Simulation summary

1. NaSCN [Pnma]: r2SCAN+rVV10 heat of formation -0.45 eV atom⁻¹; vs expt.: formation enthalpy -41.73 kcal/mol (thiocyanate, 298 K)
2. Zr$_4$TaAl$_3$ [I4/mcm, No. 140]: r²SCAN heat of formation -0.41 eV atom⁻¹
3. Ba$_5$Ti$_2$N$_6$ [P-1, No. 2]: HSE heat of formation -1.06 eV atom⁻¹
4. V3AsTe3 [P63/m], no spin: r²SCAN heat of formation -0.43 eV atom⁻¹
5. Sr$_4$Zr$_3$O$_{10}$ [Pbca, No. 61]: HSE heat of formation -3.34 eV atom⁻¹
6. CeCuAsH [P4/nmm, No. 129]: r²SCAN heat of formation -0.87 eV atom⁻¹
7. Sr16Ge15NbO48 [Fm-3m]: HSE heat of formation -2.31 eV atom⁻¹
8. Lu2O2(O2) [C2/m]: HSE heat of formation -3.02 eV atom⁻¹
9. rock salt TiN: MS2 heat of formation -1.85 eV atom⁻¹; vs expt.: formation enthalpy -338 kJ/mol, or -1.75 eV/atom (cubic, 298 K)
10. LiAgGa$_2$Te$_4$ [I-4, No. 82]: r2SCAN+rVV10 heat of formation -0.51 eV atom⁻¹
11. Ca$_{47}$TiSn$_{16}$O$_{16}$ [I4/mmm, No. 139]: r²SCAN heat of formation -1.78 eV atom⁻¹
12. TaWMo [Fmm2, No. 42]: r2SCAN+rVV10 heat of formation -0.08 eV atom⁻¹
13. Ru$_2$Pt$_3$ [I4/mmm, No. 139]: r²SCAN heat of formation -0.03 eV atom⁻¹
14. Bi$_3$(Se$_2$O$_5$)(SeO$_3$)$_3$F [P2$_1$, No. 4]: r²SCAN heat of formation -1.10 eV atom⁻¹
15. Fe$_{14}$InSi [P4/mmm, No. 123]: r²SCAN heat of formation 0.06 eV atom⁻¹
16. Sc$_6$Co$_5$ [I4/mmm, No. 139]: GGA-PBEsol heat of formation -0.33 eV atom⁻¹